First-principles data

## tetragonal calcium manganese ruthenium silicide CaMnRuSi2 in I-4m2, no. 119, (100)-oriented surface, t_film = 7.9 Å
HSE06 results
work function: 3.94 eV